compound & symmetry & method & remark & mixing enthalpy with respect to Fm-3m Mg2Ge and Fm-3m Mg2Si [meV atom⁻¹] \\
\hline
Mg8SiGe3 & Pm-3m & PBE+D3 & doubtful: it includes the strain energy of another functional's geometry & 0.218 \\